First-principles data

rhombohedral Sb2TeSe2(0001)/orthorhombic GeS(001) by r²SCAN+rVV10 with HSE06 band edges → barrier height for holes going from Sb2TeSe2 to GeS -0.0891 eV, barrier height for electrons going from GeS to Sb2TeSe2 -1.27 eV